DFT results

According to HSE06 hybrid DFT, AuBiTe in C2/c has a density of 10.01 g/cm³, a mean distance to the nearest neighbour of 2.760 Å, a lattice constant a of 12.16 Å, a lattice constant b of 4.740 Å, a lattice constant c of 12.76 Å and a β of the conventional cell of 105.7 °. At the MS0 level, AlRhNbLi in F-43m, #216 shows a formation energy of -0.6 eV per atom. According to DFT (PBEsol), AgCa2LiCl6 in R3, #146 (+1% isotropic strain within the (0001) plane) (remark: doubtful) has a hole mass (harmonic mean over directions) of 3.382 m_e. According to DFT (PBEsol), Ga3PdBa2 in Fmmm, #69 has a formation energy of -0.5 eV per atom.